Computed values

Compound; Space group; Case; Theory; Remark; Substitution energy [eV]
monoclinic AgCu2O4; C2/c, monoclinic; point defect Pt_Cu, on 1 of 8 sublattice sites; DFT-r2SCAN; -; -0.05
orthorhombic GaO4ScZn; Imma, orthorhombic; point defect Mg_Ga, on 1 of 4 sublattice sites; r²SCAN+rVV10; -; 0.49
orthorhombic Ge2SiTi5; Fmmm, orthorhombic; point defect As_Si, on 1 of 4 sublattice sites; DFT-r2SCAN; -; -0.91
CuAlSeTe; I212121; Bi substituting for Se, 1 in 8; PBEsol+D3; doubtful: it includes the strain energy of another functional's geometry; 2.20
rhombohedral Mg3Pd4Sb; R-3m, rhombohedral; point defect Bi_Sb, on 1 of 4 sublattice sites; DFT-r2SCAN; -; 0.75
rhombohedral Al8C3N4; R-3m, rhombohedral; point defect Sn_Al (next to 1 C and 3 N), on 1 of 24 sublattice sites; AM05; doubtful: it includes the strain energy of another functional's geometry; 2.54
V3Al; Pm-3n; Re substituting for Al, 1 in 8; r²SCAN+D3(BJ)-ATM; -; -0.84
ZrTiN; Pmmn; P substituting for N, 1 in 8; DFT-r2SCAN; -; 2.65
AlC2Zr3 MAX phase; -; point defect Mg_Zr (6-fold site), on 1 of 24 sublattice sites; DFT-HSE06; -; 3.78
rock salt CdS; Fm-3m, cubic; point defect Ge_Cd, on 1 of 27 sublattice sites; MACE-MPA-0+D3(BJ) (machine-learned potential); -; 0.56
Ba3Ag2; R-3; Cs substituting for Ba (14-fold site), 1 in 18; BLYP; doubtful: it includes the strain energy of another functional's geometry; 0.69
tetragonal MgPt2W; P4/mmm, tetragonal; point defect Ag_Mg, on 1 of 8 sublattice sites; DFT-HSE06; -; 1.01